Calculated properties

At the r2SCAN+rVV10 level, initially unpassivated iridium (100) surface with chlorine adsorbed to an areal density of 0.9 atoms/nm² (1.18 nm² slab cell) shows a mean net atomic charge (Bader) of added Cl with 2 Ir neighbours of -0.37 e and a mean length of the Cl-Ir bonds formed by added Cl with Ir coordination number 2 of 2.375 angstrom.
According to r2SCAN+rVV10, the clean hexagonal La₂O₃(0001) surface after substitution of 1.7 O nm⁻² by 2 Br each (1.20 nm² slab cell) has a mean net atomic charge (Bader) of added Br with 3 La neighbours of -0.73 e and a mean length of the Br-La bonds formed by added Br with La coordination number 3 of 3.129 angstrom.
At the r2SCAN+rVV10 level, 0.9 HBr nm⁻² on initially bare 4H-SiC(112̄0) (1.07 nm² slab cell) shows a mean net atomic charge (Bader) of added Br with 1 Si neighbours of -0.73 e and a mean length of the Br-Si bonds formed by added Br with Si coordination number 1 of 2.239 angstrom.
At the r2SCAN+rVV10 level, chlorine-modified α-Al₂O₃(11̄02) (0.8 O/nm² of the bare surface replaced, each by 2 Cl) (1.22 nm² slab cell) shows a mean net atomic charge (Bader) of added Cl with 1 Al neighbours of -0.85 e and a mean length of the Cl-Al bonds formed by added Cl with Al coordination number 1 of 2.156 angstrom.
According to r2SCAN+rVV10, initially unpassivated rhodium (111) surface with sulfur adsorbed to an areal density of 16.1 atoms/nm² (0.75 nm² slab cell) (remark: a rebuilt layer, which a real surface needn't reach; r2SCAN+rVV10's magnetism here may be an artefact) has a mean net atomic charge (Bader) of added S with 4 Rh neighbours of -0.37 e and a mean length of the S-Rh bonds formed by added S with Rh coordination number 4 of 2.340 angstrom.